Within transition-state theory on RPBE//r2SCAN+rVV10, the etch step (*O)2GeF2 + HCl(g) → (*O)GeClF2 + *OH (HCl breaking the Ge-O back bond; once the site has reacted with 1 HF; Ge in place of the reacting Si atom) on hydroxylated (101) face of α-cristobalite (SiO₂) bearing 4.9 Q³ silanols per nm² (simulation box with 1.63 nm² in-plane area) (remark: r2SCAN+rVV10 missed its lab check on barriers) is found to have a log10 of the reaction rate per free site in s⁻¹ from the gas phase at 1 Torr and 25 °C of -18.3, a log10 of the reaction rate per free site in s⁻¹ from the gas phase at 1 Torr and 250 °C of -9.5 and a log10 of the reaction rate per free site in s⁻¹ from the gas phase at 1 Torr and 600 °C of -4.7.
The etch step H2O2(g) → H2O (near the surface, with no covalent bond to it) + O (on the site's own Si and its neighbour Si), with the surface's Si-Si (the named bond) parted (the first reaction of H2O2 near the Si-Si dimer bond of (*O)(*Si)(*SiH)SiH; O inserted in one of its back bonds) on Si(100)-(2×1) slab fully H-capped at the dimers, one H per dimer atom (periodic surface cell, 1.18 nm² in area) was studied in transition-state theory on HSE06-D3(BJ)//r2SCAN+rVV10 with a ωB97M-V cluster correction (remark: r2SCAN+rVV10 missed its lab check on barriers; another bond may react more easily), where its log10 of the reaction rate per free site (s⁻¹) from the gas at 1 Torr and 25 °C equals -12.0, its log10 of the reaction rate per free site (s⁻¹) from the gas at 1 Torr and 250 °C equals -5.9, its log10 of the reaction rate per free site (s⁻¹) from the gas at 1 Torr and 600 °C equals -2.4, its log10 of the kinetic constant in s⁻¹ for the adsorbed molecule passing over the barrier at 25 °C equals -6.5, its log10 of the kinetic constant in s⁻¹ for the adsorbed molecule passing over the barrier at 250 °C equals 1.5 and its log10 of the kinetic constant in s⁻¹ for the adsorbed molecule passing over the barrier at 600 °C equals 5.8.